At the r2SCAN+rVV10 level, the (331) ZrRuTe surface (F-43m) (remark: may be polar) shows a surface energy σ of 1.8 J/m^2.
According to r2SCAN, from the optical spectrum, In5Pb2Te2 (P4/nmm) has a free-carrier plasma energy of 4.75 eV.
At the HSE06, on the structure from r2SCAN+rVV10, of the electrons alone, at long wavelengths level, Sb4SeS6 (P2) shows a HSE06 birefringence of 0.760 and a n (HSE06) of 2.910.
At the HSE level, Co3InSnS2 (R-3m) (temperature: 300) shows a HSE06 BTE lattice thermal conductivity κ_L in the best-conducting direction at room temperature of 9.00 W/(m·K), a direction-averaged LTC in the isotopically pure limit at room temperature (phonon BTE at the HSE06 level) of 7.61 W/(m·K), a fractional four-phonon scattering rate Γ_4/Γ_tot of heat-carrying phonons at room temperature from the HSE06 Boltzmann transport equation (BTE) of 9.9 %, a phonon mean free path at which the normalized cumulative κ_L reaches 0.5 (BTE with HSE06, T = 300 K) of 20.1 nm, a HSE06 lattice thermal conductivity in the a direction at room temperature from the phonon BTE of 9.00 W/(m·K) and a HSE06 phonon thermal conductivity in the b direction at room temperature from Boltzmann transport theory of 9.00 W/(m·K).
According to r²SCAN, the (101) surface of scheelite-type PbWO4 (I41/a) has a surface energy σ of 0.3 J/m^2.
At the r²SCAN level, the (10-2) G-Pr2Si2O7 surface shows a surface energy σ of 1.0 J/m^2.
According to r2SCAN+rVV10, LiGa6Si (R-3m) has a cell volume per atom of 20 Å³ per atom.
At the r²SCAN level, Ni3BeB2 (Fmm2) shows a mass density of 7.01 g cm⁻³, an E_coh of 5.33 eV atom⁻¹ and a D(E_F) of 0.335 per eV per atom.